First-principles data

1. cubic TlAu2Y [Fm-3m]: PET-OMat-S (machine-learned potential) elastic constant C11 56.79 GPa, elastic constant C12 62.19 GPa, elastic constant C44 10.84 GPa
2. cubic AlNb3C [Pm-3m]: PET-OMat-S (machine-learned potential) elastic constant C11 211.8 GPa, elastic constant C12 149.7 GPa, elastic constant C44 -1.20 GPa
3. Ba3Sc3Ge2SbO14 [P321]: SevenNet-l3i5+D3(BJ) (machine-learned potential) (remark: doubtful: the cell is unstable against strain in DFT) elastic constant C11 83.75 GPa, elastic constant C12 93.95 GPa, elastic constant C13 54.17 GPa, elastic constant C33 153.6 GPa, elastic constant C44 13.64 GPa
4. cubic NbRb3Se4 [I-43m]: DFT-r2SCAN (remark: doubtful: the cell is unstable against strain in DFT) elastic constant C11 36.02 GPa, elastic constant C12 4.07 GPa, elastic constant C44 -4.81 GPa
5. rhombohedral ZnPb3S2Se2 [R3m]: DFT-PBEsol (remark: doubtful: the cell is unstable against strain in DFT) elastic constant C11 -88.41 GPa, elastic constant C12 210.4 GPa, elastic constant C13 39.04 GPa, elastic constant C33 75.52 GPa, elastic constant C44 -95.50 GPa
6. NbTi2Mo [Fm-3m]: PET-MAD-S 1.6 (machine-learned potential) elastic constant C11 124.7 GPa, elastic constant C12 134.5 GPa, elastic constant C44 9.13 GPa
7. tetragonal Lu2NBi [P4/nmm]: MACE-MPA-0 (machine-learned potential) elastic constant C11 84.22 GPa, elastic constant C12 119.2 GPa, elastic constant C13 5.88 GPa, elastic constant C33 121.1 GPa, elastic constant C44 9.34 GPa
8. IrCo2GeSi2 [P4mm]: DFT-PBEsol (remark: doubtful: the cell is unstable against strain in DFT) elastic constant C11 308.0 GPa, elastic constant C12 189.5 GPa, elastic constant C13 157.8 GPa, elastic constant C33 277.6 GPa, elastic constant C44 -68.89 GPa
9. cubic PbCuRhTi [F-43m]: DFT-PBEsol (remark: doubtful: the cell is unstable against strain in DFT) elastic constant C11 138.6 GPa, elastic constant C12 164.1 GPa, elastic constant C44 34.31 GPa
10. SnPtGe [F-43m]: PET-OMat-S (machine-learned potential) elastic constant C11 111.2 GPa, elastic constant C12 91.14 GPa, elastic constant C44 -3.18 GPa
11. cubic PdFe3P [Pm-3m]: PET-OMat-S (machine-learned potential) elastic constant C11 239.4 GPa, elastic constant C12 34.80 GPa, elastic constant C44 -18.80 GPa
12. tetragonal WHgO4 [I4_1/a]: PET-OMat-S (machine-learned potential) elastic constant C11 106.9 GPa, elastic constant C12 75.39 GPa, elastic constant C13 73.33 GPa, elastic constant C33 97.40 GPa, elastic constant C44 -3.34 GPa